## cubic Ni5 Se8 (#216)
DFT-r2SCAN results
permittivity at 633 nm (ε1): -3.1
permittivity at 633 nm (ε2): 17

## orthorhombic Co1 Mg1 Zr1 (#63)
DFT-r2SCAN results
remark: metallic, and in good metals electrons carry most of the heat
bulk over shear modulus: 2.42
longitudinal sound speed: 4.56 km/s
transverse sound speed: 2.36 km/s
mean sound speed: 2.64 km/s
Debye temperature: 297 K
minimum lattice thermal conductivity: 0.74 W/(m K)

## tetragonal Al1 Au2 Mn1 (#123)
DFT-r2SCAN results
bulk modulus: 133 GPa

## tetragonal Cu1 Pt1 Ti2 (#123)
DFT-r2SCAN results
interband ε2 (3 eV): 13
interband ε2 (5 eV): 10

## trigonal Co1 Na1 S2 (#164)
DFT-r2SCAN results
quadrupole coupling size (Co): 16.0 MHz
highest NQR line (Co): 3.43 MHz
field gradient Vzz (S): -2.59 ×10²¹ V/m²
field gradient's asymmetry (S): 0.00
quadrupole coupling size (S): 4.35 MHz
highest NQR line (S): 2.17 MHz

## SrCu3Au2 (P6/mmm)
DFT-r2SCAN results
quadrupole coupling size (Cu): 28.9 MHz
highest NQR line (Cu): 14.7 MHz

## Tutton salt Rb2Mg(SeO4)2·6H2O
DFT-r2SCAN results
elastic constant (C44): 8.8 GPa
elastic constant (C55): 13.9 GPa
elastic constant (C66): 5.8 GPa
elastic constant (C15): -4.2 GPa
elastic constant (C25): 1.5 GPa
elastic constant (C35): -1.2 GPa

## triclinic Ag1 La1 O8 S2 (#2)
r2SCAN shifted to the HSE06 gap results
refractive index at 589 nm (at 26° from c): 1.72
refractive index at 589 nm (at 34° from b): 1.74
refractive index at 589 nm (at 6° from a): 1.76

## hexagonal Ce7 Ni3 (#186)
DFT-r2SCAN results
width of hyperbolic range: 0.00 eV
mean interband ε2 from 800 to 2500 nm: 64

## monoclinic Ag1 Ga12 Zn3 (#12)
DFT-r2SCAN results
colour CIELAB (L*): 94
colour CIELAB (a*): 1
colour CIELAB (b*): -1
colour CIELAB (C*): 1

## tetragonal Cr1 Er1 O4 (#98)
r2SCAN+U results
shear modulus: 54.7 GPa
Young's modulus: 146 GPa
Poisson ratio: 0.34
density: 6.12 g/cm³
hydrostatic bulk modulus: 146 GPa
universal anisotropy index: 1.9

## hexagonal Ag1 Ca3 F20 Hf3 (#176)
r2SCAN shifted to the HSE06 gap results
refractive index at 589 nm (across c): 1.48
refractive index at 589 nm (along c): 2.11

## tetragonal Hf1 Mg1 Zr1 (#129)
DFT-r2SCAN results
computed band gap: 0.00 eV

## La2FeN3 (C2/c)
DFT-r2SCAN results
elastic constant (C44): 77.8 GPa
elastic constant (C55): 85.0 GPa
elastic constant (C66): 49.8 GPa
elastic constant (C15): -20.0 GPa
elastic constant (C25): -5.5 GPa
elastic constant (C35): -1.4 GPa

## trigonal Ag1 Cl6 Mg1 Rh1 (#163)
DFT-r2SCAN results
mean Bader basin volume (Ag): 19.5 Å³
mean Bader basin volume (Mg): 5.5 Å³
mean Bader basin volume (Rh): 13.3 Å³
mean Bader basin volume (Cl): 26.8 Å³

## tetragonal Ni1 Rh5 V2 (#139)
DFT-r2SCAN results
electrons per atom (filled shells, V 3d): 3.8
band centre from the Fermi level (filled shells, V 3d): -2.54 eV
electrons per atom (filled shells, Ni 3d): 8.7
band centre from the Fermi level (filled shells, Ni 3d): -2.17 eV
electrons per atom (filled shells, Rh 4d): 8.2
band centre from the Fermi level (filled shells, Rh 4d): -3.26 eV

## monoclinic Al3 Au2 Ba1 (#12)
DFT-r2SCAN results
computed band gap with spin-orbit coupling: 0.00 eV

## tetragonal Ag1 Al4 (#87)
DFT-r2SCAN results
width of hyperbolic range: 0.00 eV
mean interband ε2 from 800 to 2500 nm: 58

## tetragonal Rh4 Si1 Zn2 Zr1 (#123)
DFT-r2SCAN results
elastic constant (C11): 312 GPa
elastic constant (C12): 145 GPa
elastic constant (C13): 176 GPa
elastic constant (C33): 267 GPa
elastic constant (C44): 88.7 GPa
elastic constant (C66): 121 GPa

## tetragonal Au1 Mn1 Pd2 (#123)
DFT-r2SCAN results
bulk modulus: 157 GPa

## Ba3GeP4 (Pnma)
DFT-HSE06 results
computed band gap: 1.15 eV

## triclinic C9H11BrN2O3 (#2)
r2SCAN+rVV10 results
electrons per atom (filled shells, C 2p): 2.6
band centre from the valence band top (filled shells, C 2p): -5.52 eV
electrons per atom (filled shells, H 1s): 0.6
band centre from the valence band top (filled shells, H 1s): -6.10 eV
electrons per atom (filled shells, O 2p): 4.6
band centre from the valence band top (filled shells, O 2p): -4.17 eV

## hexagonal B1 Bi2 Zr6 (#189)
DFT-r2SCAN results
wavelength (dip in reflectance): 480 nm
reflectance (dip in reflectance): 38 %

## monoclinic C13H19NO4S (#4)
r2SCAN+rVV10 results
formation energy: -0.26 eV per atom

## monoclinic Am1 I3 O9 (#14)
DFT-r2SCAN results
elastic constant (C44): 17.0 GPa
elastic constant (C55): 14.7 GPa
elastic constant (C66): 17.6 GPa
elastic constant (C15): 1.0 GPa
elastic constant (C25): -8.1 GPa
elastic constant (C35): -5.9 GPa

## monoclinic C3H4CdIN3S (#14)
r2SCAN+rVV10 results
field gradient Vzz (I): 43.2 ×10²¹ V/m²
field gradient's asymmetry (I): 0.06
quadrupole coupling size (I): 718 MHz
highest NQR line (I): 215 MHz

## orthorhombic potassium cyanide (#59)
DFT-r2SCAN results
volume: 22.6 Å³ per atom

## orthorhombic F6 Na1 Rb2 Ti1 (#71)
r2SCAN+U results
gap slope with pressure: -8.0 meV/GPa
computed gap slope with log volume: 0.37 eV
computed least direct gap slope with log volume: 0.36 eV
log moment slope with log volume: 0.02
hydrostatic bulk modulus: 46.7 GPa

## monoclinic Cu6 Ga3 Zn1 (#11)
DFT-r2SCAN results
mean Bader charge (Cu): -0.11 e
mean Bader charge (Zn): 0.16 e
mean Bader charge (Ga): 0.16 e

## orthorhombic F5 Pd2 Tl1 (#74)
DFT-r2SCAN results
distance to the next valence band of its spin: 0.62 eV

## orthorhombic Fe1 Ir1 Rh2 (#65)
DFT-r2SCAN results
sizes of spin moments (with spin-orbit coupling, Fe): 3.32 μB

## monoclinic Br6 Mn1 Pd1 Tl2 (#12)
r2SCAN+U+rVV10 results
Neel temperature: 9.1 K
mean field temperature: 14 K
Curie Weiss temperature: -7.0 K
magnon bandwidth: 1.8 meV
fastest magnon speed: 0.76 km/s
slowest magnon speed: 0.59 km/s